Computed values

Q: What does DFT-r2SCAN give for a neutral Zn vacancy in Ag4Zn2Al (space group Cmmm) (28-atom cell) (remark: doubtful)?
A: The density of states within about 0.4 eV of the Fermi level is 0.284 states/eV per atom.

Task: estimate the DFT-PBEsol result for neutral V_Sb in Sb3Sr4 (space group No. 220) (periodic cell with 28 atoms).
Answer: density of states within about 0.4 eV of the Fermi level 0.445 states/eV per atom

Task: estimate the BLYP result for Ca4Ag3Bi8 (space group P-4m2).
Answer: density of states within about 0.4 eV of the Fermi level 0.578 states/eV per atom

Task: estimate the DFT-HSE06 result for Cu substituting for Pd (13-fold site) in Pd3B (space group Pnma) (1 in 24).
Answer: density of states within about 0.4 eV of the Fermi level 0.282 states/eV per atom

Q: What does DFT-r2SCAN give for Nb_Ti (3-fold site) in C2Ti2W (space group No. 160) (on 1 of 14 sublattice sites)?
A: The density of states within about 0.4 eV of the Fermi level is 0.275 states/eV per atom.

Q: What does HSE12 give for K_La in Cu2LaSb2Sr (space group No. 164) (on 1 of 4 sublattice sites)?
A: The density of states within about 0.4 eV of the Fermi level is 0.256 states/eV per atom.

Q: What does r²SCAN+SOC give for Na_Ca in Ca2CuO3 (space group No. 71) (on 1 of 10 sublattice sites)?
A: The density of states within about 0.4 eV of the Fermi level is 0.096 states/eV per atom.

Task: estimate the HISS result for LaRh2GaGe (space group I4mm).
Answer: density of states within about 0.4 eV of the Fermi level 0.352 states/eV per atom

Task: estimate the DFT-r2SCAN result for neutral Ga_Sn in Au7GaSb2Sn2 (space group No. 139) (periodic cell with 24 atoms).
Answer: density of states within about 0.4 eV of the Fermi level 0.424 states/eV per atom

Task: estimate the BLYP result for Au8CaPd4 (space group No. 12).
Answer: density of states within about 0.4 eV of the Fermi level 0.370 states/eV per atom

Task: estimate the DFT-HSE06 result for neutral V_Te in NiS2Te (space group No. 166) (periodic cell with 28 atoms).
Answer: density of states within about 0.4 eV of the Fermi level 0.455 states/eV per atom

Task: estimate the r²SCAN+rVV10 result for A15 Mo3Ge (space group Pm-3n).
Answer: density of states within about 0.4 eV of the Fermi level 0.482 states/eV per atom

Task: estimate the DFT-r2SCAN result for Au_Ni (site 3 of 4) in Ni5Sb2 (space group No. 2) (on 1 of 20 sublattice sites) (remark: doubtful: the cells may differ in a second way, such as a distortion that only some of them made, so their differences needn't come from the stated change).
Answer: density of states within about 0.4 eV of the Fermi level 0.711 states/eV per atom

Task: estimate the mBEEF result for neutral V_Ga (next to 6 Ga and 6 Mo) in C2Ga2Mo3Ti (space group No. 156) (periodic cell with 32 atoms).
Answer: density of states within about 0.4 eV of the Fermi level 0.461 states/eV per atom

Task: estimate the HSE06+D3(BJ) result for Se10Sn3Ta2 (space group No. 164).
Answer: density of states within about 0.4 eV of the Fermi level 0.236 states/eV per atom

Q: What does BEEF-vdW give for Ga2In3Te5 (space group No. 12)?
A: The density of states within about 0.4 eV of the Fermi level is 0.425 states/eV per atom.

Q: What does BEEF-vdW give for neutral V_Fe (site 5 of 6) in Fe13Ga9 (space group No. 12) (periodic cell with 44 atoms)?
A: The density of states within about 0.4 eV of the Fermi level is 0.748 states/eV per atom, the spin polarisation near the Fermi level is -46.39 %, the net spin moment of the cell is 54.02 μB and the largest spin moment on one atom is 2.394 μB.

Q: What does DFT-PBEsol give for Ba2SrRuO6 (space group R-3) (remark: not the ground state)?
A: The density of states within about 0.4 eV of the Fermi level is 0.407 states/eV per atom, the spin polarisation near the Fermi level is 67.51 % and the largest spin moment on one atom is 1.057 μB.

Task: estimate the DFT-PBEsol result for neutral V_Pd (8-fold site) in Pd4Ti3 (space group No. 148) (periodic cell with 28 atoms).
Answer: density of states within about 0.4 eV of the Fermi level 1.089 states/eV per atom

Task: estimate the DFT-PBEsol result for neutral V_As (4-fold site) in As3GePd4Sr2 (space group No. 115) (periodic cell with 30 atoms) (remark: doubtful: it relaxed to a cell whose proportions differ from the given one's by over 8%).
Answer: density of states within about 0.4 eV of the Fermi level 0.539 states/eV per atom

Task: estimate the r²SCAN+D3(BJ) result for SnTe2 (space group P63mc).
Answer: density of states within about 0.4 eV of the Fermi level 0.416 states/eV per atom

Task: estimate the DFT-HSE06 result for Pd_Rh in AlCuRhSc (space group No. 216) (on 1 of 8 sublattice sites).
Answer: density of states within about 0.4 eV of the Fermi level 0.423 states/eV per atom

Q: What does DFT-PBEsol give for Co6NiPd (space group Pmm2)?
A: The density of states within about 0.4 eV of the Fermi level is 1.005 states/eV per atom, the spin polarisation near the Fermi level is -56.54 %, the largest spin moment on one atom is 1.706 μB and the energy of mixing from Co3Ni and Co3Pd in the P-6m2 structure is 0.752 meV/atom.

Task: estimate the TM result for neutral Vac_U in UV2 (space group No. 227) (periodic cell with 24 atoms) (remark: doubtful: the average over energy may be far from the value at the Fermi level itself, and can even change the other way).
Answer: density of states within about 0.4 eV of the Fermi level 1.916 states/eV per atom